Computed values

When Mn3Ni2 (P4/mmm) is calculated with LDA (remark: doubtful: it includes the strain energy of another functional's geometry), the E_form is 0.23 eV/atom.
We ran r2SCAN on bismuth incorporated on the antimony sublattice in Sb3SeZr5 (P6_3/mcm) (sublattice concentration 1/12) and found that its lattice parameter a is 8.570 Å, its unit-cell edge length c is 6.127 Å, its mean dopant-site bond length (CN = 13) is 3.267 Å and its volumetric strain based on volume per atom is 0.464 %.
We ran r2SCAN+rVV10 on Hf2S8TaZr (Cm) and found that its electronic DOS in a window of about ±0.4 eV centered on the Fermi energy is 0.275 states/eV per atom.
When SSe3Zn4 (Cm) is calculated with r2SCAN, the lattice parameter a is 13.12 Å, the cell parameter along the b axis is 3.957 Å and the unit-cell edge length c is 6.854 Å.
When the (1 1 0) surface plane of O4VW (I4_1md) (d_slab = 9.4 Å) is calculated with r2SCAN, the work function is 5.36 eV.
We ran HSE06 on the (100) surface of AgInSn3 (C2/m) (9.2 Å film) and found that its calculated energy band gap is 0.00 eV.
We ran HSE06+D3 on a 2D sheet of Bi4Sb2Se4Te5 (Cm) (2-layer stack) (remark: doubtful) and found that its ionization potential (IP) is 5.42 eV.
We ran r2SCAN on GaP (R-3m) and found that its E_form is -0.37 eV/atom. Experimentally, GaP (cubic, F-43m) has a formation enthalpy of -102.5 kJ/mol (298 K).
When Ag4Ti (Immm) is calculated with r2SCAN, the D_calc is 9.381 g cm⁻³, the average nearest-neighbor distance ⟨dNN⟩ is 2.838 Å and the average distance between Ti and its 12 nearest neighbours is 2.874 Å.
We ran r2SCAN on the (100) surface of Ti6IrCo (I4/mmm) (8.5 Å film) (remark: doubtful) and found that its work function is 4.11 eV.
When TiTa2Mo3 (P4/mmm) is calculated with PET-OMat-S (machine-learned potential) (remark: without LO-TO splitting), the maximum zone-center phonon frequency (no LO-TO splitting) is 255 cm^-1.
We ran optB86b-vdW on molybdenum incorporated on the magnesium sublattice (4-fold site) in hexagonal BMg3N3 (sublattice concentration 1/24) and found that its calculated widest DOS gap near the Fermi level EF is 0.490 eV and its calculated electronic gap between occupied and empty levels is 0.490 eV.